DD-RSH-CAM gives Ag$_\text{La}$ in hexagonal lanthana (space group No. 164) a distance of the Ag atom from the lattice site, charge -4 of 0.76 Å.